DFT results

Task: estimate the HSEsol result for Rb4LiSn8TeBr3Cl16 in No. 1.
Answer: E_form -1.28 eV atom⁻¹

Q: What does PBEsol give for Rh2Ir in No. 166?
A: The E_form is 0.01 eV atom⁻¹.

Task: estimate the PBEsol result for Lu5Zr2TiN8 in C2/m.
Answer: E_form -1.92 eV atom⁻¹

Task: estimate the r2SCAN result for K8NbMo7O24 in No. 221.
Answer: E_form -2.29 eV atom⁻¹